Sb2AsSe2 [C2/m, No. 12] / HSE06+D3(BJ) (remark: doubtful: it includes the strain energy of another functional's geometry) / ΔH_f: -0.2 eV/atom
Zr2O [P-3m1, No. 164] / r²SCAN+rVV10 / ΔH_f: -2.0 eV/atom
TaMo2WSe8 [Pmm2, No. 25] / r²SCAN+D3(BJ) / ΔH_f: -0.8 eV/atom
Sc5Cu4Al [P4/mmm, No. 123] / HSE06 (remark: doubtful: it includes the strain energy of another functional's geometry) / ΔH_f: -0.3 eV/atom
manganese(II) sulfate [Cmcm, No. 63] / LDA (remark: doubtful: it includes the strain energy of another functional's geometry) / ΔH_f: -1.7 eV/atom; vs experiment: formation enthalpy -1065.2 kJ/mol, or -1.84 eV/atom (orthorhombic)
BaMo3Se3 [P63/m, No. 176] / optPBE-vdW / ΔH_f: -0.9 eV/atom
TiIrGe [Pnma, No. 62] / mBEEF (remark: doubtful: it includes the strain energy of another functional's geometry) / ΔH_f: -0.8 eV/atom
Mg3CdPdPtCu6 [R3m, No. 160] / BEEF-vdW (remark: doubtful: it includes the strain energy of another functional's geometry) / ΔH_f: -0.2 eV/atom
BaSr3Pd [Cmc21, No. 36] / HSE06 (remark: doubtful: it includes the strain energy of another functional's geometry) / ΔH_f: -0.3 eV/atom
TiWO5 [Cm] / r2SCAN / ΔH_f: -2.7 eV/atom
HfIrSn [Pnma, No. 62] / SevenNet-l3i5 (machine-learned potential) / ΔH_f: -0.5 eV/atom
CaPtAl [P4/nmm, No. 129] / MACE-MPA-0 (machine-learned potential) / ΔH_f: -1.0 eV/atom
TlAu3O6 [C2/m] / r²SCAN+D3(BJ) / ΔH_f: -0.4 eV/atom
LaSm3N4 [Pm-3m, No. 221] / PBEsol / ΔH_f: -1.3 eV/atom
TiNbSb [I4mm, No. 107] / LDA (remark: doubtful: it includes the strain energy of another functional's geometry) / ΔH_f: -0.4 eV/atom
Cd8SO4SeTe2 [Pm, No. 6] / r2SCAN / ΔH_f: -0.8 eV/atom